A surface Ir atom (bonded to 9 Ir, and to Cl of the adsorbate; 1.2 Å below the adsorbate-free surface's top heavy atom; one of 2 alike) beside reacted PCl3 (split into Cl2P (on Ir and O) and Cl (on Ir)) on Ir(111), with a quarter layer of O in fcc hollows (2×2) (coverage 0.98 per nm²) was studied in RPBE ΔSCF on r2SCAN+rVV10 geometries (remark: its lab check passed, but had no case like this; other products may be lower), where its core-level Ir 4f7/2 binding energy (from the Fermi level, calibrated to one measured line) equals 60.44 eV and its core-level Ir 4f7/2 binding-energy shift (relative to the substrate's own line) equals -0.36 eV.